Computed values

Mo2S3Se (Pm, no. 6); PBE+D3(BJ); E_f: -0.9 eV/atom
Ge2BiGaTe5 (P3m1, no. 156); SevenNet-l3i5 (machine-learned potential) (remark: doubtful: it includes the strain energy of another functional's geometry); E_f: -0.2 eV/atom